First-principles data

Ba<sub>3</sub>RaF<sub>8</sub> in Pm-3m / PBEsol / mean electron mass: 0.47 m_e
Mg<sub>2</sub>AgAlS<sub>4</sub> in I-42m / PBEsol+D3(BJ) / mean electron mass: 0.22 m_e
Ca<sub>5</sub>MgS<sub>6</sub> in C2/m / PBEsol (remark: doubtful) / mean electron mass: 0.41 m_e
Fr<sub>2</sub>As<sub>3</sub> in Fmmm / HSE06 / mean electron mass: 0.43 m_e
Mg<sub>2</sub>Cd<sub>5</sub>HgS<sub>8</sub> in Fmm2 / PBEsol / mean electron mass: 0.15 m_e
MgSn<sub>4</sub>Te<sub>5</sub> in R-3m / HSE06 (remark: doubtful: the gap is so narrow that the bands may be inverted) / mean electron mass: 0.13 m_e
Cu<sub>4</sub>Al<sub>2</sub>InGaO<sub>8</sub> in C2/m / r2SCAN+D3(BJ) / mean electron mass: 0.57 m_e
Ca3SiS in Imma / r2SCAN / mean electron mass: 0.69 m_e
Li4LaSb3O8 in I4mm / r2SCAN / mean electron mass: 0.23 m_e
AlAsO<sub>4</sub> in Cmmm / r2SCAN+rVV10 / mean electron mass: 0.33 m_e
Mg2Ta4Se3S5 in Pm / PBEsol (remark: doubtful: the gap is so narrow that the bands may be inverted) / mean electron mass: 0.63 m_e
MgGaAlS<sub>3</sub>Te in P1 / r2SCAN / mean electron mass: 0.32 m_e
MgSn<sub>2</sub>O<sub>3</sub> in Pmmn / r2SCAN+D3(BJ) / mean electron mass: 0.38 m_e
SrBi<sub>2</sub>O<sub>6</sub> in P-31m / r2SCAN+rVV10 / mean electron mass: 0.40 m_e
K<sub>7</sub>NaO<sub>4</sub> in Imm2 / PBEsol / mean electron mass: 0.36 m_e
AsSe<sub>2</sub> in C2/m, nanosheet, 1 ML / r2SCAN+rVV10 / mean electron mass: 0.36 m_e